1. AgZnInTe3 [I-42d], temperature: 300: Boltzmann equation in r2SCAN mean lattice thermal conductivity at 300 K by the Boltzmann equation in r2SCAN 2.20 W/(m K), lattice thermal conductivity in r2SCAN at 300 K in the worst direction 1.90 W/(m K), ratio of the lattice thermal conductivity in r2SCAN at 300 K in the best direction to that in the worst 1.24, mean width of the phonons, as a share of their frequency, in r2SCAN at 300 K 2.5 %, share of the lattice thermal conductivity that is tunnelling between modes at 300 K by the Boltzmann equation in r2SCAN 6.76 %
2. Li4Ta3NbO12 [R3]: HSE06 static dielectric constant 37.1
3. TbMnSi (103) surface [P4/nmm]: r²SCAN work function 3.49 eV
4. Nb2Te [C2/m]: r²SCAN ratio of the second-greatest to the greatest of the three principal plasma energies 0.95, share of sunlight that a flat surface absorbs 44 %, transmittance of daylight through a film 200 nm thick 0.00 %, plasmonic quality −ε1/ε2 at 555 nm 0.00, reflectance at 555 nm 52 %, contrast of the reflectance between polarisations at 555 nm 6 points